Computed values

crystal & case & method & remark & E$_{seg}$ vs. substitutional solute in bulk Rh (E$_{seg}$ < 0: segregation favored) [eV] \\
\hline
fcc Rh Σ7 (321)[$\bar{1}$11] symmetrical tilt boundary containing Co & replacing the most tightly squeezed rhodium atom, one solute atom for every 0.81 nm² & DFT-r2SCAN & this method missed its lab check & -0.07 \\